Calculated properties

When CuAlSeS [Cc] is calculated with r²SCAN, the elastic tensor component C44 is 48.4 GPa, the elastic tensor component C55 is 48.4 GPa, the elastic tensor component C66 is 22.6 GPa, the elastic tensor component C15 is -0.9 GPa, the elastic tensor component C25 is 1.9 GPa and the elastic tensor component C35 is 0.3 GPa.
We ran r²SCAN on tetragonal BrF₂NaPb [P4mm] and found that its elastic tensor component C11 is 62.0 GPa, its elastic tensor component C12 is 24.6 GPa, its elastic tensor component C13 is 21.9 GPa, its elastic tensor component C33 is 40.3 GPa, its elastic tensor component C44 is 0.2 GPa and its elastic tensor component C66 is 21.2 GPa.
We ran r2SCAN+rVV10 on tetragonal As₄CuMgSn₂ [I4̄] and found that its elastic tensor component C16 is 0.0 GPa.
We ran r²SCAN on monoclinic FeLa₂N₃ [C2/c] and found that its elastic tensor component C44 is 77.8 GPa, its elastic tensor component C55 is 85.0 GPa, its elastic tensor component C66 is 49.8 GPa, its elastic tensor component C15 is -20.0 GPa, its elastic tensor component C25 is -5.5 GPa and its elastic tensor component C35 is -1.4 GPa.
We ran r²SCAN on hexagonal Ga₃Ge₂PtSc₃ [P6̄2m] and found that its elastic tensor component C11 is 141 GPa, its elastic tensor component C12 is 96.5 GPa, its elastic tensor component C13 is 71.5 GPa, its elastic tensor component C33 is 195 GPa and its elastic tensor component C44 is 76.6 GPa.
We ran r²SCAN on monoclinic Pd₂Yb₅ [C2/c] and found that its elastic tensor component C11 is 63.5 GPa, its elastic tensor component C12 is 24.7 GPa, its elastic tensor component C13 is 33.4 GPa, its elastic tensor component C22 is 55.5 GPa, its elastic tensor component C23 is 34.9 GPa and its elastic tensor component C33 is 72.0 GPa.
When monoclinic FeMn₂Pd₈ [C2/m] is calculated with r²SCAN, the elastic tensor component C11 is 263 GPa, the elastic tensor component C12 is 140 GPa, the elastic tensor component C13 is 96.8 GPa, the elastic tensor component C22 is 207 GPa, the elastic tensor component C23 is 141 GPa and the elastic tensor component C33 is 264 GPa.
We ran r²SCAN on Sr2(CN2)Cl2 [C2/m] and found that its elastic tensor component C11 is 99.1 GPa, its elastic tensor component C12 is 32.7 GPa, its elastic tensor component C13 is 38.0 GPa, its elastic tensor component C22 is 65.0 GPa, its elastic tensor component C23 is 32.2 GPa and its elastic tensor component C33 is 59.4 GPa.